Computed values

Crystal	Case	Theory	Remark	Dopant solution energy per Ga atom, β-Ga2O3 consumed and monoclinic HfO2 released [eV per Ga]
free-standing (001) slab of monoclinic (P21/c) Hf0.5Zr0.5O2 with 6 cation layers	Hf and Zr alternating by plane, 2×1 in-plane cell, bare surfaces, substitutional Ga on Hf (2) and O vacancies (1) per 53 Å² cell, dopants in the middle of the film	r2SCAN+rVV10	not checked against measurements; the doped film is only metastable	0.844